Simulation summary

* MnCr₇ (space group I4/mmm, No. 139): r2SCAN (remark: doubtful) volume per atom 13.2 Å³ per atom
* Ta4W2Mo3 (space group P-3m1): PBEsol volume per atom 16.3 Å³ per atom
* VTa₄HfC₆ (space group P3̄m1, No. 164): r2SCAN volume per atom 11.0 Å³ per atom
* Hf₂NbC₂ (space group R3̄m, No. 166): r2SCAN-L volume per atom 14.2 Å³ per atom
* Ba₂Se₃S (space group P1, No. 1): r2SCAN volume per atom 32.7 Å³ per atom
* Al2IBr (space group C2/m): r2SCAN+D3(BJ) volume per atom 36.0 Å³ per atom
* ZnInAlSeTe3 (space group P1): HSE06 volume per atom 31.0 Å³ per atom
* MnRe3Ga4Si4 (space group I4mm), +3% uniaxial strain along [110]: PET-MAD-S 1.6 (machine-learned potential) volume per atom 13.5 Å³ per atom
* Cu₂In₂SeSTe₂ (space group C2, No. 5): HISS volume per atom 26.4 Å³ per atom
* SnGe2Si2 (space group Imm2): r2SCAN-L volume per atom 23.9 Å³ per atom
* CdPb₃S₂Se₂ (space group Pmm2, No. 25): r2SCAN volume per atom 26.4 Å³ per atom
* CdHgZn₂S₄ (space group P4̄2m, No. 111): SOGGA volume per atom 21.8 Å³ per atom